Simulation summary

[r2SCAN] Ga2SSe2 [Imm2], +1% isotropic strain within the (001) plane: total energy per atom referenced to zero strain = 1.054 meV/atom, mean biaxial stress (tension positive) = 0.755 GPa
[PBEsol] 3C-silicon carbide, +1.5% shear deformation between [110] and [001]: total energy per atom referenced to zero strain = 1.771 meV/atom, tangential stress = 3.657 GPa